Computed values

1. CuMnAs (100)/CaMg2As2 (0001): r²SCAN+rVV10 (remark: this method failed a lab check: work of separation) work of separation W_sep 1.18 J m⁻²
2. SrNbO3 (010)/Sr2Nb5O9 (001): r²SCAN+rVV10 work of separation W_sep 2.81 J m⁻², shortest interatomic distance across the interface 1.99 Å, contact potential difference (CPD) 1.17 eV
3. ZrN/β-Ga2O3 (100) Schottky contact: DFT-r2SCAN specific interface energy γi -0.97 J m⁻²
4. LaGa0.75Sc0.25O3/LaAl0.25Sc0.75O3 on LaGa0.75Sc0.25O3(001): a dielectric-dependent hybrid + spin-orbit coupling valence band offset Ev(first layer) − Ev(second layer) -0.084 eV, theoretical bandgap of the first layer 6.467 eV, theoretical bandgap of the second layer 6.293 eV
5. V3Ge (100)/AgYTe2 (100): r²SCAN+rVV10 shortest interatomic distance across the interface 2.61 Å, potential step due to the interface dipole -1.19 eV
6. hexagonal CdS (11-20)/TbN (100): r²SCAN+rVV10 work of separation W_sep 0.78 J m⁻², shortest interatomic distance across the interface 2.40 Å, potential step due to the interface dipole 1.84 eV
7. β-W (110)/Ca3SnO (110): r²SCAN+rVV10 (remark: this method failed a lab check: work of separation) work of separation W_sep 2.36 J m⁻²
8. P63/mmc Os(0001) on R-3m Pt3Te4(0001): r²SCAN+rVV10 work of separation W_sep 1.96 J m⁻², shortest interatomic distance across the interface 2.63 Å, contact potential difference (CPD) 0.76 eV
9. Ni3P (110)/In2Ge2O7 (110): r²SCAN+rVV10 (remark: this method failed a lab check: work of separation) work of separation W_sep 1.31 J m⁻²
10. Ag host with Tc solute at T = 550 K: DFT-r2SCAN free energy of grain boundary segregation -0.055 eV, ΔE_seg (deepest site) -0.057 eV, solute misfit volume -0.442 Å³
11. Cs (110)/GdVO4 (110): r²SCAN+rVV10 (remark: this method failed a lab check: work of separation) work of separation W_sep 0.72 J m⁻²
12. Pnnm NiSb2(010) on Pnma CaSc2O4(001): r²SCAN+rVV10 shortest interatomic distance across the interface 2.05 Å, potential step due to the interface dipole 0.89 eV